DFT results

a-HfO<sub>2</sub> (6.7 F/nm²), Si atom (bonded to 3 C and Cl) of intact adsorbed SiMe3Cl, adsorption density 0.84 nm⁻² by HSE06 ΔSCF on r2SCAN+rVV10 geometries (remark: not checked against measurements; one small patch, and a learned potential made the glass; the surface is metastable, as it has a lower form) -> Si 2p3/2 CLS (ref.: Si bonded to 3 C and 1 Cl in gas-phase TMSCl) 0.34 eV